DFT results

monoclinic LaAsP₄ (P2₁/m) | r2SCAN+rVV10 | net moment: 0.00 μB per atom
Sb16Se21S3 (P-1) | diffusion Monte Carlo on cohesion (with LDA's fixed nodes, against r2SCAN+rVV10) | correction by diffusion Monte Carlo to the cohesive energy: -0.23 eV per atom
hexagonal Cu₄GaSn (P6̄m2) | r2SCAN | energy of formation: 0.10 eV per atom
bilayer ruthenate Ca₃Ru₂O₇, double counting: fixed, bands: r2scan, kelvin: 600 | r2SCAN+DMFT at 600 K with a fixed double counting, paramagnetic | paramagnet's gap by DMFT: 0.0 eV
TiMnFe4 (P3m1) | r2SCAN | net moment: 1.98 μB per atom
rhombohedral Bi₃ScO₆ (R3̄) | G₀W₀@r2SCAN | least direct gap by G0W0 from r2SCAN: 3.88 eV | excess of the least direct gap over the band gap by G0W0 from r2SCAN: 0.16 eV
HoPt5Si (P4/mmm) | r2SCAN | shear modulus: 80 GPa | Young's modulus: 213 GPa
tetragonal ScZr₉Al₂(2 0 1) surface (P4/mmm) | r2SCAN | surface energy: 1.73 J/m²
monoclinic AgZnGaS₃ (Cm) | the RPA on formation and cohesion (on r2SCAN's orbitals) | formation energy by the RPA: -0.75 eV per atom | cohesive energy by the RPA: 3.21 eV per atom
LiMn2(PO4)2·2H2O (P1) | r2SCAN+U | energy of formation: -2.02 eV per atom
tetragonal LaNiAs₂ (P4/nmm) | r2SCAN+rVV10 | net moment: 0.00 μB per atom
TiV2O4 (P-1) | r2SCAN+U | largest atomic moment: 1.77 μB | magnetisation: 0.00 T | lead of parallel spins over the best other order: -69 meV per magnetic atom
half-Heusler LiMgP (F-43m) | r2SCAN | net moment: 0.00 μB per atom
CuAu-I-type platinum manganese | the RPA on formation and cohesion (on r2SCAN's orbitals) | cohesive energy by the RPA: 4.75 eV per atom
trigonal YCu₂P₂ (P3̄m1) | r2SCAN | energy of formation: -0.84 eV per atom
monoclinic Cs₂GeTe₄ (P2₁/c) | HSEsol | net moment: 0.00 μB per atom